| formula | space group | system | functional | remark | result | experiment |
|---|---|---|---|---|---|---|
| CrTi2HfN4 | Cm | - | MACE-MPA-0 (machine-learned potential) | - | shear modulus (Hill average) 113.9 GPa; Young's modulus (Hill average) 291.9 GPa; Poisson's ratio (Hill average) 0.281; longitudinal speed of sound in a polycrystal 6.827 km/s; transverse speed of sound in a polycrystal 3.768 km/s; elastic Debye temperature 582.4 K | - |
| Ga<sub>2</sub>Co<sub>2</sub>Ir<sub>2</sub>FeHf | P-4m2 | - | MACE-MPA-0 (machine-learned potential) | - | volume 14.0 Å³/atom | - |
| In<sub>3</sub>AgAs<sub>2</sub>Se<sub>2</sub> | P-4m2 | - | r2SCAN | - | volume 28.3 Å³/atom | - |
| BaSrMg2O8 | C2 | 1 + 1 superlattice | HSE06 | - | hole mass (harmonic mean over directions) 2.159 m_e | - |
| Lu<sub>2</sub>La<sub>2</sub>SiGeO | I4mm | 1/1 superlattice | r2SCAN | - | density of states within about 0.4 eV of the Fermi level 0.691 states/eV per atom | - |
| B2 LiMg | - | - | TM | - | density of states within about 0.4 eV of the Fermi level 0.414 states/eV per atom | - |
| intermetallic SrAgIn<sub>2</sub>Sn | I4mm | - | PBEsol | - | volume 26.2 Å³/atom | - |
| YGe2 | P6/mmm | - | PBEsol | - | theoretical band gap 0.00 eV | YGe2 (Cc (tetragonal), I41/amd): band gap = 0 eV (a metal, no gap) |
| Co<sub>2</sub>CaSiGe | I4mm | - | r2SCAN | - | theoretical band gap 0.00 eV | - |
| Cs2MnCdBr6 | P-6m2 | 2 + 2 superlattice | LDA+SOC | not the ground state | largest spin moment on one atom 4.336 μB; largest orbital moment on one atom, in size 0.015 μB | - |
| intermetallic MgTaPtAu | P4mm | 3/3 superlattice | WC | - | density of states within about 0.4 eV of the Fermi level 0.484 states/eV per atom | - |
| Fe2Pt3Co | P4/mmm | - | PET-OMat-S (machine-learned potential) | - | volume 13.8 Å³/atom | - |
| Ag4PtAu | P-3m1 | 1 + 1 superlattice | HSE06 | doubtful: it includes the strain energy of another functional's geometry | formation energy -0.04 eV/atom | - |
| intermetallic TiCo | Pm-3m | - | PBEsol | - | density of states within about 0.4 eV of the Fermi level 1.158 states/eV per atom; spin polarisation near the Fermi level 10.58 %; largest spin moment on one atom 0.772 μB | - |
| intermetallic Rh<sub>2</sub>Cu<sub>3</sub>Ni<sub>3</sub> | Pmmm | 1/1 superlattice | MS0 | - | density of states within about 0.4 eV of the Fermi level 0.975 states/eV per atom; spin polarisation near the Fermi level -25.27 %; largest spin moment on one atom 0.779 μB | - |
| intermetallic ZrGaSn<sub>2</sub> | I4/mmm | - | PBEsol | - | density of states within about 0.4 eV of the Fermi level 0.631 states/eV per atom | - |